First-principles data

crystal	symmetry	case	method	remark	result
AsGa	-	V_Ga-H_i pair	r2SCAN	v_Ga–H_i can rearrange into a lower defect; v_Ga can rearrange into a lower defect	binding energy Eb (V_Ga′′ + H_i^• ⇌ (V_Ga-H_i)′, positive if bound) 1.92 eV; binding energy Eb (V_Ga′′′ + H_i^• ⇌ (V_Ga-H_i)′′, positive if bound) 2.14 eV
α-quartz O2Si	#154	Mg_Si-F_i pair	HSE06	Mg_Si–F_i(-1) can rearrange into a lower defect; Mg_Si–F_i can rearrange into a lower defect	trap level Et − Ev (-1/-2) 3.35 eV; trap depth Ec − Et (-1/-2) 4.43 eV
ilmenite-type MnNiO3	#148	(01-12) surface, top layer O, then O and Ni, from the bulk band edges	HSE06	-	ionization potential (IP) 7.29 eV
Mg5N8Ta3	#166	-	r2SCAN	-	NN Ta–N separation 2.11 angstrom; NN Mg–N separation 2.18 angstrom